{"formula": "(101) surface of α-cristobalite SiO₂ with a single-silanol density of 4.9 nm⁻²", "case": "C atom (in a molecule with no bond to the surface; bonded to 3 H and C; one of 6 alike) of intact adsorbed SiH2(NHtBu)2, adsorbate coverage of 0.61 per nm²", "xc": "PBEsol ΔSCF on r²SCAN+rVV10 geometries", "remark": "its lab check passed, but had no case like this", "EB(C 1s) (adsorbate-free surface E_vac = 0, calibrated to one experimental line) [eV]": 290.40}